First-principles data

Q: What does r²SCAN+rVV10 give for a Pca2_1 HfO2 (101) slab in vacuum (8 cation layers) (polar axis c, with 2 × (O replaced by 2 F) on each face per 36 Å² cell) (remark: not checked against measurements; it may have no barrier to the lower form; only metastable)?
A: The avg. cation Bader charge, cation layer no. 7 from positive polar face is 2.69 e and the avg. cation Bader charge, cation layer no. 8 from positive polar face is 2.70 e.